Computed values

CCSD(T)//PBE0-D3(BJ) run on gas-phase reaction Sb(NMe2)3 + H2O → Sb(NMe2)2(OH) + HNMe2 (remark: not checked against measurements; the barrier from the reactants' complex may be much higher) finished: one-step enthalpic barrier at 298 K, measured from the isolated reactants = 23.6 kJ/mol
r2SCAN+rVV10 run on a free-standing (11-20) film of 8 cation layers cut from wurtzite (P63mc) AlN, bare (remark: not checked against measurements) finished: average Bader charge on the cations of cation plane 1, counting inwards from the surface (mean of the two sides) = 2.35 e, average Bader charge on the cations of cation plane 2, counting inwards from the surface (mean of the two sides) = 2.42 e, average Bader charge on the cations of cation plane 3, counting inwards from the surface (mean of the two sides) = 2.41 e, average Bader charge on the cations of cation plane 4, counting inwards from the surface (mean of the two sides) = 2.42 e
r2SCAN with HSE06 band edges run on zinc blende carborundum, Be_Si defect, atoms exchanged with reservoirs of the pure elements (remark: not checked against measurements) finished: defect formation enthalpy with the Fermi energy at midgap = 3.57 eV, preferred defect charge q with the electron chemical potential at mid-gap = -1 e
r²SCAN run on Ge (germanium) (Fd-3m, #227), intrinsic stacking fault on (111), electron concentration 10×10²⁰ cm⁻³ finished: excess volume per unit fault area, ΔV/A = 0.041 Å
HSE run on O-O dimer formed by self-trapped holes (peroxide, defect charge +2) in an amorphous oxide with cation ratio In:Ga:Zn = 1:4:1, in the few-Å vicinity of a VBM O atom, initially threefold coordinated (Ga 1.90 Å, Zn 1.91 Å, Zn 1.98 Å) (remark: a learned potential made the glass; not checked against measurements, and a related check on crystals missed; one site in one model; includes a lasting rearrangement of the glass) finished: charge-state transition level (2+/0) under the CBM = 2.36 eV, charge-state transition level (2+/0) referenced to the VBM = 0.78 eV
harmonic transition-state theory on r2SCAN+rVV10//rev-vdW-DF2 run on H loss from adsorbed Mo(NH₃)(CO)₃ to give Mo(NH₂)(CO)₃* and H* on β-Mo₂N(001) with Mo/N termination (remark: the same calculation in rev-vdW-DF2 missed its lab check on barriers) finished: log10 of the rate constant of the forward reaction in s⁻¹ at 200 °C = -0.6, log10 of the rate constant of the forward reaction in s⁻¹ at 300 °C = 1.8, log10 of the rate constant of the forward reaction in s⁻¹ at 400 °C = 3.5, log₁₀(k_−1/s⁻¹), reverse step, per site with θ = 1 for each reacting adsorbate, T = 300 °C = -1.5
r2SCAN-D4//PBE0-D3(BJ) run on gas-phase reaction B(NMe2)2(OiPr) → B(NMe2)(OiPr) + NMe2 (remark: not checked against measurements) finished: bond-breaking enthalpy at 298 K = 413.8 kJ/mol
LAK on r2SCAN geometries run on amorphous InGaZnO4 (cooled at 3 K/ps), O atom (bonded to 2 In and 1 Zn; to 2 In and 2 Zn without the defect; 3.19 Å from the defect) at an O vacancy (charge +2; the missing O was bonded to 1 In, 1 Ga and 1 Zn; nearest metals Ga at 2.2 Å, In at 2.3 Å, Zn at 2.3 Å, Zn at 2.7 Å and Zn at 3.2 Å) (remark: such values missed their lab check; a learned potential made the glass) finished: ¹⁷O quadrupole coupling C_Q (eQV_zz/h) = 3.98 MHz
r2SCAN+rVV10//rev-vdW-DF2 run on MoBr2 adsorbed on Si-terminated tetragonal MoSi2(112) (remark: the same calculation in rev-vdW-DF2 missed its lab check) finished: formation energy E_f with respect to solid molybdenum and gaseous HBr and H₂ = -3.44 eV
PBE0-D3(BJ) run on gaseous IrF5 finished: energy of the quintet relative to the triplet = 16.7 kJ/mol, E(BS singlet) − E(triplet) = 26.5 kJ/mol
detailed balance with unit sticking on optB88-vdW//rev-vdW-DF2 run on Co(acac)2 adsorbed on Co/Si-terminated CoSi(100), acac: acetylacetonate (remark: the same calculation in rev-vdW-DF2 missed its lab check on binding energies) finished: log10(kd/s⁻¹) for desorption at 200 °C = -12.1, log10(kd/s⁻¹) for desorption at 300 °C = -6.6, log10(kd/s⁻¹) for desorption at 400 °C = -2.8
scalar-relativistic ωB97M-V run on an isolated pair of neutral Na and V atoms, lowest electronic state found, head-on collision, by centre-of-mass energy (remark: not checked against measurements) finished: closest-approach distance at 1 eV = 1.961 Å, closest-approach distance at 3 eV = 1.720 Å, closest-approach distance at 10 eV = 1.403 Å, closest-approach distance at 30 eV = 1.149 Å, closest-approach distance at 100 eV = 0.861 Å, closest-approach distance at 300 eV = 0.606 Å
r2SCAN-D4//ωB97X-D3(BJ) run on the gas-phase dissociative electron attachment e⁻ + Co(O2CH)2 → Co(O2CH) + O2CH⁻ (remark: not checked against measurements) finished: 0 K thermochemical threshold energy = 1.39 eV
r²SCAN run on amorphous Ga-Zn-O with Ga:Zn = 2:1, Zn atom (bonded to 4 O; 3.71 Å from the defect) at interstitial H (charge +1; as a hydroxyl; nearest metals Ga at 2.4 Å, Zn at 2.5 Å, Ga at 2.7 Å, Ga at 2.8 Å and Zn at 2.8 Å) (remark: not checked against measurements; a learned potential made the glass; without the cell's charged background, about 0.2 eV higher per unit of positive charge; with the core hole its sign may differ) finished: Zn 1s binding energy shift without final-state effects, relative to the Zn average in the defect-free film = 0.23 eV, Zn 1s BE shift (initial state only, same atom, defective minus pristine) = 0.10 eV
r2SCAN ΔSCF on r2SCAN+rVV10 geometries run on bare MgO(100), C atom (in C2H3O2; bonded to 2 O and C) of reacted acetic acid (split into C2H3O2 (on Mg) and H (on O)), coverage 0.71 per nm² (remark: not checked against measurements; other products may be lower) finished: ΔBE_initial-state(C 1s) vs. C bonded to 2 O and C in AcOH(g) = -0.87 eV
B2GP-PLYP-D3(BJ)//ωB97X-D3(BJ) run on gas-phase dissociative electron attachment e⁻ + nPrCHO → CH2CHO + C2H5⁻, parent molecule: butanal (remark: not checked against measurements) finished: 0 K thermochemical threshold energy = 3.75 eV
optB88-vdW//r2SCAN+rVV10 run on amorphous Si₃N₄ with 4.3 NH₂ and 4.3 NH per 100 Å² of surface, reaction Ru(C6H6)(chd) → Ru(C6H6)* + chd (Ru(C6H6)(chd) = (benzene)(1,3-cyclohexadiene)ruthenium) at a full inhibitor layer of acetic acid (bound by AcOH + NH2* → C2H3O2* + NH3; 4.3 per nm²), less one molecule per cell,, surface cell area 1.16 nm² (remark: not checked against measurements; from a constrained structure, not a true saddle; its edge-sharing tetrahedra may be unusually reactive; one patch of a glass that a learned potential made; the constraint may raise the top; the slab has a lower form) finished: transition-state energy relative to the separated reactants = 2.30 eV, activation energy Ea referenced to the adsorbed state = 3.34 eV, transition-state destabilization by the inhibitor (positive if raised), inhibited minus uninhibited surface at their respective best sites = 0.85 eV
r2SCAN+rVV10 run on Cu (111), bare, reaction RuO4 → RuO3* + O* at a full inhibitor layer of 2,2,6,6-tetramethyl-3,5-heptanedione (enol) (bound by Hthd → C11H19O2* + ½ H2; 1.3 per nm²), surface cell area 1.48 nm² (remark: not checked against measurements; the inhibitors move aside, over an unknown barrier) finished: ΔEr for forming the adsorbed products from the non-interacting reactants = -3.65 eV
ωB97M-V/C-PCM//B3LYP-D4 run on aqueous Si-Ge scission with OH⁻ as the etching species (SiH(GeH₃)₂-GeH₃ cluster for SiGe), associative pathway, 3 additional explicit waters, etchant concentration 1 mol/L (remark: this method missed its lab check; the change with temperature is unreliable; ωB97M-V's barriers for Ge and SiGe are far above those from measured etch rates) finished: log10 of the per-bond transition state theory rate in s⁻¹ at 80 °C in 1 M etchant = 4.9
ωB97M-V/SMD//B3LYP-D4 run on the aqueous cleavage of the Ge-H bond of GeH(GeH3)2-H (a cluster model of germanium) by water, 2 further explicit waters, in pure water, direct path with no adduct (remark: this method missed its lab check; the change with temperature is unreliable; ωB97M-V's barriers for Ge and SiGe are far above those from measured etch rates) finished: Δ‡G at 80 °C (greatest increase from the reactants or any preceding local minimum) = 223.9 kJ/mol, base-10 logarithm of the per-bond Eyring rate (s⁻¹) in neat water at 80 °C = -20.3, Δ‡G at 160 °C (greatest increase from the reactants or any preceding local minimum) = 237.2 kJ/mol, base-10 logarithm of the per-bond Eyring rate (s⁻¹) in neat water at 160 °C = -15.7
harmonic transition-state theory on RPBE//rev-vdW-DF2 run on C2* decomposition to 2 C* over CoSi₂(110) with mixed Co–Si termination (remark: the surface itself rearranges) finished: log10 of the rate constant of the forward reaction in s⁻¹ at 200 °C = -4.5, log10 of the rate constant of the forward reaction in s⁻¹ at 300 °C = -1.5, log10 of the rate constant of the forward reaction in s⁻¹ at 400 °C = 0.7, log₁₀(k_−1/s⁻¹), reverse step, per site with θ = 1 for each reacting adsorbate, T = 300 °C = 3.6
ωB97X-D3(BJ) run on gas-phase reaction between Al(CH₃)₂Cl and atomic H yielding Al(CH₃)₂ and HCl by abstraction finished: reacting Al-Cl bond length in reactant 1 = 2.11 Å, Mayer bond order of the reacting Al-Cl bond in the first reactant = 1.14, first reactant's Hirshfeld charge on aluminum = 0.58 e
r2SCAN+rVV10 run on DMAC (AlMe2Cl) on bare Rh(111), associative (non-dissociative) adsorption at 1.01 nm⁻² (remark: partly dissociated, with a bond stretched by over 18%; at best metastable, as a reacted form is lower in r2SCAN+rVV10) finished: min. d(Al–Rh), adsorbate Al to surface Rh = 2.46 Å, min. d(Cl–Rh), adsorbate Cl to surface Rh = 2.44 Å, min. d(C–Rh), adsorbate C to surface Rh = 2.14 Å, maximum change in Al–C bond length upon adsorption = 0.437 Å, maximum change in Al–Cl bond length upon adsorption = 0.164 Å, maximum change in C–H bond length upon adsorption = 0.017 Å
PBE0-D3(BJ)//ωB97X-D3(BJ) run on NH₂⁺ + O + 2e⁻ channel in electron ionization of gaseous H₂NO (remark: not checked against measurements) finished: 0 K thermochemical threshold energy = 15.05 eV